- low-density amorphous InGaZnO₄ (4.75 g/cm³), O atom (bonded to 1 In, 1 Ga and 1 Zn; 3.20 Å from the defect) at interstitial H (charge -1; as H on metal; nearest metals In at 1.9 Å, In at 1.9 Å, Ga at 3.2 Å, Ga at 3.2 Å and Zn at 3.3 Å): DFT (r2SCAN) (remark: not checked against measurements; a learned potential made the glass; usually not the lowest form at this charge; includes a lasting rearrangement of the glass; without the cell's charged background, about 0.2 eV higher per unit of positive charge; with the core hole its sign may differ) initial-state contribution to the O 1s binding energy shift from the average over O atoms in the defect-free film -0.22 eV, initial-state chemical shift of the O 1s XPS binding energy from the same atom's defect-free value -0.20 eV
- the gas-phase ion-pair formation e⁻ + ZrOF → ZrF⁺ + O⁻ + e⁻: B2GP-PLYP-D3(BJ)//ωB97X-D3(BJ) (remark: not checked against measurements) thermochemical threshold at 0 K 13.17 eV
- gaseous Si(CF3)F, name: fluoro(trifluoromethyl)silicon: ωB97M-V//ωB97X-D3(BJ) E(cation//cation) − E(cation//neutral) -0.58 eV, negative-ion energy change on relaxing from the neutral's geometry -0.18 eV
- Pd5AgP in P4/mmm: r2SCAN + Boltzmann transport (remark: this method missed its lab check) phonon-limited electrical resistivity along a at 295 K 8.87 micro-ohm cm, ρ_ph along the c axis at 295 K 10.6 micro-ohm cm, directionally averaged electron-phonon resistivity at 295 K 9.39 micro-ohm cm
- ferroelectric lithium niobate in R3c, Ru_Li defect: r2SCAN with HSE06 band edges (remark: less sure for a partly filled d or f shell; an unsure finite-size correction; a charge may not be stable; the host's gap is unsure) E(5+/4+) - E_VBM 0.90 eV, E_CBM - E(5+/4+) 4.13 eV
- fluorinated m-ZrO₂(1̄11) with 18.0 F/nm², reaction Zr(hfac)* + F* + Hhfac(g) → Zr(hfac)2* + HF(g) at a top Zr atom (originally bonded to already come out onto the surface, 6.4 Å from its site, and has 6 F), in a rebuilt form of the surface, 1.33 nm² cell: r2SCAN+rVV10 (remark: not checked against measurements; crowded by its periodic images; the surface has many rebuilt forms, and lower ones may exist; the surface is metastable, as it has a lower form) reaction energy ΔE for taking up the ligand -0.59 eV
- acid hydrolysis of the Zr–O bond in the ZrO₂ cluster model Zr(OH)₂F-OZr(OH)₃ by aqueous H₃O⁺, 3 further explicit waters, etchant at 1 mol/L, hydrolysis: B3LYP-D4/C-PCM (remark: this method missed its lab check; the metal has fewer neighbors than in many solids, so may react far more easily than its film; the metal may hold too few waters; ωB97M-V's barriers on metals are below measured ones; forms with a further bridge, which can be much lower, were left out) free-energy increase ΔG at 25 °C between the two states identified by ωB97M-V as setting the barrier 55.4 kJ mol⁻¹
- single F-for-O substitution in an amorphous oxide with cation composition In:Ga:Zn = 1:2:1, at an O site originally bonded to Ga at 1.85 Å, Ga at 1.86 Å, In at 2.22 Å: HISS (remark: a learned potential made the glass; not checked against measurements; one site in one model) reaction energy for filling the oxygen vacancy with ½F₂ (charge state 0 → +1, Fermi level at the CBM, negative if favorable) -4.88 eV, reaction energy for filling the oxygen vacancy with ½F₂ (charge state +2 → +1, Fermi level at the CBM, negative if favorable) -4.86 eV
- low quartz (silica), Pt_Si defect, charge +1, spin 1/2, about C2 symmetry, nucleus: O with 1 Si at 1.68 Å and 1 Pt at 1.88 Å, 1.88 Å from the atom with the most spin, mean of 2 alike: r2SCAN on HSE06 geometries (remark: the ground state is unsure; in a test radical the isotropic part was over 25% off the all-electron value) isotropic hyperfine parameter a for ¹⁷O -21.9 MHz, uniaxial hyperfine constant b of the oxygen-17 nucleus (A∥ = a + 2b) -36.9 MHz
- (2×1)-reconstructed Si(100) surface with each dimer atom capped by one Cl, surface Si atom (bonded to 3 Si, and to Br of the adsorbate; 1.9 Å below the adsorbate-free surface's top heavy atom) beside reacted HfBr4 (split into Br3ClHf (with Cl from the slab, with no bond to the surface) and Br (on Si)), coverage 0.85 per nm²: HSE06 ΔSCF on r2SCAN+rVV10 geometries (remark: its lab check passed, but had no case like this; other products may be lower) BE(Si 2p3/2) relative to E_vac of the surface prior to adsorption (single-line experimental calibration) 105.86 eV, ΔBE(Si 2p3/2) vs. the substrate peak 0.79 eV
- 180° domain wall parallel to (314̄0) in MgS (wurtzite, P6_3mc), an IDB* with a kink every 3½ cells, whose step moves those kinks, at -3% biaxial strain across the polar axis: DFT (PBEsol) (remark: not checked against measurements) domain-wall energy 114.5 mJ/m², domain-wall sideways-motion barrier per unit area (entire wall advancing one step) 65.1 mJ/m², polarization change from one side of the DW to the other 122.0 μC cm⁻²
- bare NiAl(110), aniline adsorbed, 0.92 nm² cell: optB88-vdW//r2SCAN+rVV10 (remark: not checked against measurements) molecular E_ads, negative for exothermic adsorption -1.07 eV
- Li/1T-ZrS₂ monolayer with one upper-face S monovacancy (one Li atom, no substrate), where it lands from above: r2SCAN+rVV10 Bader charge on the Li atom 0.91 e, d_min(Li–S) 2.37 Å
- a-Al₂O₃ with a surface OH coverage of 7.2 per nm², MoO2Cl2 adsorbed on a full inhibitor layer of HCOOH (bound by HCOOH + OH* → CHO2* + H2O; 4.5 per nm²), 1.11 nm² cell: transition-state theory on HSE06-D3(BJ)//r2SCAN+rVV10 (remark: not checked against measurements; one patch of a glass that a learned potential made; the slab has a lower form; with estimated vibrations) Arrhenius E_des for intact molecular desorption at 400 °C 1.07 eV, 250 °C rate constant for desorption as the intact molecule, as log10(k/s⁻¹) 7.5, 400 °C rate constant for desorption as the intact molecule, as log10(k/s⁻¹) 9.8, 550 °C rate constant for desorption as the intact molecule, as log10(k/s⁻¹) 11.3
- HfO₂ (hafnium oxide) in Pca2₁, nearest-neighbor C_O–C_O pair, in its lowest form at each charge: DFT (r2SCAN) (remark: not checked against measurements) E(2+/+) - E_VBM 2.59 eV, linear pressure coefficient of ε(+2/+1) − E_VBM -8 meV/GPa, rate of change with pressure of E_C − E_T for the (+2/+1) level 19 meV/GPa
- reaction Cu(P(CH3)3)(acac)(g) + 3 Al(CH3)3(g) → CuAl2(s) + Al(acac)(CH3)2(g) + P(CH3)3(g) + 7/3 CH3CCH(g) + 35/6 H2(g), acac: acetylacetonate: optB88-vdW//rev-vdW-DF2 (remark: this method missed its lab check, putting depositions too far uphill) electronic reaction energy ΔE_r 3.98 eV, reaction Gibbs energy at 200 °C with all gaseous species at partial pressures of 1 bar 0.03 eV, reaction Gibbs energy at 300 °C with all gaseous species at partial pressures of 1 bar -0.59 eV, reaction Gibbs energy at 400 °C with all gaseous species at partial pressures of 1 bar -1.22 eV